crystal & symmetry & case & theory & average outward displacement of the defect's nearest neighbors [Å] & largest displacement magnitude among host-lattice atoms [Å] \\
\hline
GaAl₃As₃Sb & Pmm2 & neutral arsenic on the gallium site, 32-atom cell & r2SCAN & 0.137 & 0.178 \\
Al₂SnTe & I-42d & neutral tin monovacancy, 32-atom cell & r2SCAN & -0.601 & 0.645 \\
In₂AlN₃ & R3 & neutral aluminum monovacancy (site 2 of 2), 24-atom cell & r2SCAN & 0.588 & 1.005 \\
Hf₂Fe₂Zn & P4/mbm & neutral zinc monovacancy, 30-atom cell & r2SCAN & -0.103 & 0.123 \\
RbFeSe₂ & C2/c & neutral selenium monovacancy, 32-atom cell & r2SCAN & 0.424 & 0.440 \\
Ta₂Mo₃ & R-3m & neutral tantalum on the molybdenum site (next to 4 Mo and 4 Ta), 35-atom cell & r2SCAN & 0.025 & 0.029 \\
Mg2Cd3ZnSe6 & Cm & neutral Mg vacancy (site 2 of 2), 36-atom cell & r2SCAN & -0.070 & 0.110 \\
CaRu₂C₂ & I4/mmm & neutral calcium monovacancy, 25-atom cell & r2SCAN & 0.025 & 0.288 \\
HfTi₃CrC₅ & R3m & neutral hafnium on the chromium site, 40-atom cell & r2SCAN & 0.102 & 0.143 \\
Fe₅Co₂Ni & I4/mmm & neutral iron monovacancy (next to 8 Fe), 32-atom cell & r2SCAN & -0.071 & 0.071 \\
Fe4Co5Ni7 & P2/m & neutral Fe vacancy (site 3 of 4), 32-atom cell & r2SCAN & -0.039 & 0.078 \\
MnPt₄PdAs & P4/mmm & neutral palladium monovacancy, 28-atom cell & r2SCAN & -0.042 & 0.065 \\
Ag₁₂Zn₃Al & P4/mmm & neutral zinc monovacancy (site 2 of 2), 32-atom cell & r2SCAN & -0.018 & 0.063 \\
MgSc₂Br₆ & C2/m & neutral scandium monovacancy, 27-atom cell & r2SCAN+D3(BJ) & 0.003 & 0.193 \\
HfMnIrRh & F-43m & neutral Hf-on-Rh antisite, 32-atom cell & PBEsol & 0.032 & 0.084 \\
Mn₂Ni₉Sb & P4/mmm & neutral nickel monovacancy (site 3 of 4), 48-atom cell & PBEsol & -0.024 & 0.041 \\